Simulation summary

orthorhombic RhIr3O8 (space group Cmmm), (001) plane strained biaxially by +1% by MACE-MPA-0 (machine-learned potential) -> E(ε) − E(0) 2.457 meV/atom, avg. in-plane stress (+ = tension) 3.489 GPa
monoclinic Mg5ZnO6 (space group C2/m), uniaxial strain ε = -3.6% along [100] by CHGNet 0.3.0 (machine-learned potential) -> E(ε) − E(0) 7.694 meV/atom, tension-positive uniaxial stress -7.583 GPa
trigonal InGaSeTe (space group P3m1), shear strain of +5.4% between the [11-20] and [1-100] directions by PBE+D3(BJ) -> E(ε) − E(0) 6.450 meV/atom, shearing stress 1.295 GPa
Cu3In2AlO6 (space group C2/m), +1% biaxial strain in the (001) plane by DFT-PBEsol -> E(ε) − E(0) 2.040 meV/atom, avg. in-plane stress (+ = tension) 2.626 GPa